First-principles data

HfNb₃CN₃ (space group Pm-3m, cubic)
functional: HSE03
calculated VBM–CBM gap: 0.0 eV

InSiCN (space group P3m1, trigonal)
functional: MVS
calculated VBM–CBM gap: 2.3 eV

Fr2RbBiH2F4 (space group I4/mmm)
functional: HSE12
calculated VBM–CBM gap: 3.4 eV

CuGeTe (space group Pmn2₁, orthorhombic)
functional: HISS+SOC
calculated VBM–CBM gap: 0.0 eV

TlIO3 (space group R3m)
functional: DD-r²SCANH
calculated VBM–CBM gap: 4.6 eV

Ge2Si (space group I-4m2), +1.5% shear strain between [001] and [110]
functional: B1WC
calculated VBM–CBM gap: 1.1 eV

plumbous oxide (space group P4₂/mnm, tetragonal)
functional: B3LYP
calculated VBM–CBM gap: 1.0 eV
observed: PbO (phase not stated): band gap 1.9 eV (298 K)

cesium potassium iodide Cs₂KI₃ (space group P-3m1, trigonal)
functional: DFT-LDA
calculated VBM–CBM gap: 3.5 eV